Calculated properties

According to r2SCAN meta-GGA, La₄YIn [P2₁/m, monoclinic] has a ΔEf of -0.21 eV per atom.
At the r2SCAN+rVV10 level, TlNpSnBr₆ [P3̄1c, trigonal] shows a ΔEf of -1.30 eV per atom.